Calculated properties

formula	space group	system	functional	remark	result
tetragonal PdPtGe(100)	I-4m2	9.9 Å film	DFT (r2SCAN)	-	work function φ 4.94 eV
trigonal CsMoTeO6	P312	-	PET-OMat-S (machine-learned potential)	without LO-TO splitting	top zone-centre optical mode 636 cm^-1
wolframite-type magnesium molybdate	P2/c	substitutional Cr impurity at the Mo site, 1 in 4	r2SCAN+rVV10	doubtful: it includes the strain energy of another functional's geometry	substitutional energy 2.46 eV
tetragonal CaScTiPt2	I-4m2	-	DFT (r2SCAN)	-	density of states N(E) averaged over approximately EF ± 0.4 eV 0.734 states/eV per atom
monoclinic SrV2O5	P21/m	-	r2SCAN+rVV10	-	highest spin moment of any atom 0.765 μB
Sr4CaS5	I4/mmm	(100) surface, 6.3 Å film	hybrid DFT (HSE06)	-	E_surf 0.94 J m⁻²
hexagonal Hf6AgSb2(10-10)	P-62m	20.0 Å film	DFT (PBEsol)	-	density of states N(E) averaged over approximately EF ± 0.2 eV 0.828 states/eV per atom
CoSn4	I41/acd	(110) surface, 6.5 Å film	DFT (PBEsol)	-	E_surf 0.80 J m⁻²
cubic AuAgSb	F-43m	neutral Sb antisite on the Au site, 24-atom cell	r2SCAN+SOC	-	density of states N(E) averaged over approximately EF ± 0.4 eV 0.331 states/eV per atom
tetragonal LiCa2NTe	P4/mmm	substitutional Co impurity at the Li site, 1 in 6	MS1	-	calculated HOMO-LUMO gap 0.000 eV
monoclinic W2Mo7Pt3	Pm	neutral Mo monovacancy (site 3 of 4), 24-atom cell, from the pure elements	DFT (r2SCAN)	doubtful: it includes the strain energy of another functional's geometry	E_f 2.23 eV
Rh4CuZnGa2	P4/mmm	Sn substituting for Ga (site 2 of 2), 1 in 8	DFT (r2SCAN)	-	density of states N(E) averaged over approximately EF ± 0.4 eV 0.555 states/eV per atom
tetragonal TiMnSb(001)	P4/nmm	6.0 Å film	WC	-	work function φ 3.67 eV
cubic silver astatide (AgAt)	F-43m	(110)-oriented surface, 11.7 Å film	optB86b-vdW	doubtful: the cells may differ in a second way, such as a distortion that only some of them made, so their differences needn't come from the stated change	valence band maximum below the vacuum level 5.66 eV
monoclinic Sn4PtS8Se2	Cm	-	optB88-vdW	-	calculated band gap Eg 0.78 eV
Hf4Ni4Bi3Sb	Fmm2	-	r2SCAN+D3(BJ)	-	volume 21.4 Å3/atom
half-Heusler ZrNiBi(110)	-	4.4 Å film	DFT (r2SCAN)	-	density of states N(E) averaged over approximately EF ± 0.2 eV 1.560 states/eV per atom
trigonal Hf3Ta2NbC6	P-3m1	substitutional Ti impurity at the Hf site (site 2 of 2), 1 in 9	r2SCAN+SOC	-	density of states N(E) averaged over approximately EF ± 0.4 eV 0.268 states/eV per atom
Tl2RuCl2Br4	C2/m	(001) surface, 17.5 Å film	DFT (r2SCAN)	-	highest spin moment of any atom 1.415 μB
hexagonal Ba5Ca	P-62m	-	r2SCAN+SOC	-	density of states N(E) averaged over approximately EF ± 0.2 eV 1.476 states/eV per atom
rhombohedral Ba2AuP(11-20)	R3m	11.4 Å film	BEEF-vdW	doubtful: it includes the strain energy of another functional's geometry	E_surf 0.53 J m⁻²
orthorhombic AgCu2AuSn2(010)	Cmcm	12.6 Å film	r2SCAN+SOC	-	density of states N(E) averaged over approximately EF ± 0.2 eV 0.301 states/eV per atom
zinc-blende tin carbide	F-43m	neutral C antisite on the Sn site, 32-atom cell	DFT (r2SCAN)	-	mean outward relaxation of the nearest neighbours around the defect -0.473 Å; greatest distance moved by any host atom 0.473 Å
rhombohedral Ni2Se3(10-11)	R-3c	10.0 Å film	HISS	-	calculated band gap Eg 0.00 eV
tetragonal Zr2FeRuCo8	P-4m2	-	SOGGA11	-	net magnetization 1.16 μB/atom
monoclinic Hf3S2SeTe3	Cm	sheet, 1 layer	rVV10	-	work function φ 4.89 eV
tetragonal NbWMo2	P4/mmm	neutral interstitial H, 32-atom cell, from the pure elements	DFT (r2SCAN)	-	E_f 0.30 eV
rhombohedral Ag2Al3	R-3m	neutral Al monovacancy (next to 3 Ag and 9 Al), 35-atom cell, Al-rich	DFT (r2SCAN)	-	E_f 0.96 eV
monoclinic TaW3Se5Te3	Pm	-	rVV10	-	density of states N(E) averaged over approximately EF ± 0.4 eV 0.339 states/eV per atom
tetragonal Sc5Ag4Zn(110)	P4/mmm	9.5 Å film	DFT (PBEsol)	-	work function φ 3.71 eV
cubic Ir3Sn7	Im-3m	substitutional Pt impurity at the Ir site, 1 in 12	DFT (PBEsol)	-	substitutional energy 0.16 eV
antifluorite magnesium germanide	-	substitutional Te impurity at the Ge site, 1 in 16	DFT (r2SCAN)	-	a-axis lattice constant 6.397 Å; mean dopant–neighbour distance over the 8 closest atoms 3.007 Å; relative variation of the volume per atom 1.437 %